Computed values

At the r²SCAN+U level, Na₂Co(SeO₄)₂·2H₂O (P1̄) shows an average frequency weighted by the Na partial VDOS of 158 cm-1, an average frequency weighted by the Co partial VDOS of 198 cm-1, an average frequency weighted by the H partial VDOS of 1695 cm-1, an average frequency weighted by the Se partial VDOS of 334 cm-1 and an average frequency weighted by the O partial VDOS of 442 cm-1.
At the HSE06 + SOC level, Ba5Sb4 (Cmce) shows an intrinsic Seebeck coefficient along the a axis at 600 K of 252 μV/K, an intrinsic Seebeck coefficient along the a axis at 900 K of 236 μV/K, an intrinsic Seebeck coefficient along the b axis at 600 K of 127 μV/K, an intrinsic Seebeck coefficient along the b axis at 900 K of 35 μV/K, a Seebeck coefficient S_c of the undoped material at 600 K of 264 μV/K and a Seebeck coefficient S_c of the undoped material at 900 K of 152 μV/K.
According to r²SCAN + SOC, p-type carriers in Bi₂O₂S (I4/mmm) (remark: The undoped crystal's own electrons and holes change the coefficient by 10 μV/K or more up to 10¹⁹ per cm³ at 900 K, and the second set's often at heavier doping and lower temperature too. Those values hang on the gap, and on giving electrons and holes the same relaxation time. r2SCAN usually makes a gap too narrow. HSE06 gives these bands a gap of 1.27 eV) has a S (900 K, doping 1e+18 cm⁻³) of 223 μV/K, a S (900 K, doping 1e+19 cm⁻³) of 643 μV/K, a S (900 K, doping 1e+20 cm⁻³) of 462 μV/K and a S (900 K, doping 1e+21 cm⁻³) of 261 μV/K.
According to r²SCAN and HSE06, Gd3MnGaS7 (P63) has a high-frequency dielectric constant ε_∞ of 6.55, an ε_0 − ε_∞ of 10.1, an optical refractive index of 2.56, a double refraction of 0.040, a R (below E_g) of 0.192 and an electronic polarizability α_e of 39.5 Å³ per formula unit.
At the r²SCAN + SOC level, p-type carriers in Pt₅GaP (P4/mmm) (remark: The undoped crystal's own electrons and holes change the coefficient by 10 μV/K or more up to 10²⁰ per cm³ at 300 K, up to 10²¹ at 600 K and up to 10²¹ at 900 K, and the second set's often at heavier doping and lower temperature too. Those values, of which some even have their sign reversed, hang on the overlap, and on giving electrons and holes the same relaxation time. r2SCAN can close a real gap. HSE06 gives these bands no gap) shows a peak τ-scaled power factor σS²/τ at room temperature of 0.36 ×10¹⁰ W/(m K² s), a peak τ-scaled power factor σS²/τ at 600 K of 0.78 ×10¹⁰ W/(m K² s) and a peak τ-scaled power factor σS²/τ at 900 K of 0.76 ×10¹⁰ W/(m K² s).
At the r²SCAN level, kesterite-type Cu₂ZnGeS₄ shows an average linear thermal expansion coefficient at 100 K of 4.6 ×10⁻⁶ K⁻¹, an average linear thermal expansion coefficient at 200 K of 8.6 ×10⁻⁶ K⁻¹, an average linear thermal expansion coefficient at room temperature of 10.0 ×10⁻⁶ K⁻¹, an average linear thermal expansion coefficient at 400 K of 10.6 ×10⁻⁶ K⁻¹, an average linear thermal expansion coefficient at 500 K of 10.9 ×10⁻⁶ K⁻¹ and an average linear thermal expansion coefficient at 700 K of 11.2 ×10⁻⁶ K⁻¹.
According to r²SCAN, Gd₄Zr₃O₁₂ (P1̄) (T = 600 K) has a median MFP of heat-carrying phonons of 19 nm, a median v_g (heat carriers) of 3.1 km s⁻¹ and a median relaxation time τ of the heat carriers of 5.7 ps.
According to r²SCAN, AgAl₃As₂Se₂ (P4̄m2) (remark: signs depend on the cell's orientation) has an e15 coefficient of 0.08 C m⁻² and an e31 coefficient of 0.05 C m⁻².
According to r²SCAN, beta-BaZn₂P₂ (T = 300 K) has a frequency below which phonons contribute 50% of κ_L in 100 nm grains of 69 cm-1 and a frequency below which phonons contribute 90% of κ_L in 100 nm grains of 205 cm-1.
According to r²SCAN, CaZrO₃ (R3c) (T = 600 K) has a lattice thermal conductivity κ_L in the a direction of 4.5 W/m·K, a b-axis lattice thermal conductivity of 4.5 W/m·K and a c-axis lattice thermal conductivity of 4.2 W/m·K.
According to r²SCAN, Ag6CrSiO8 (I41/amd) (at 300 K) has an upper cut-off frequency enclosing 50% of the integrated spectral thermal conductivity κ(ω) of 37 cm-1 and an upper cut-off frequency enclosing 90% of the integrated spectral thermal conductivity κ(ω) of 273 cm-1.
At the r²SCAN level, Ga₂SeS₂ (Cc) (remark: signs depend on the cell's orientation) shows an e31 coefficient of -0.09 C m⁻², an e32 coefficient of -0.20 C m⁻², an e33 coefficient of 0.20 C m⁻² and an e35 coefficient of -0.05 C m⁻².